Computed values

| crystal | space group | system | functional | remark | tension-positive uniaxial stress [GPa] |
|---|---|---|---|---|---|
| wurtzite CuI | P63mc | +1% uniaxial strain along [0001] | AM05 | doubtful | 0.576 |